DFT results

## M-phase (P21/c) ZrO2 (001) film with 6 layers of metal ions and vacuum on both sides, 2×1 cell, bare, 1 Ge_Zr per 54 Å² cell, dopants in the outermost cation layer
PBEsol on r2SCAN+rVV10 geometries results
remark: the same calculation in r2SCAN+rVV10 missed its lab check; the doped film is only metastable with the dopants in the middle
segregation energy of Ge from the film's middle, negative if favorable: -1.109 eV per Ge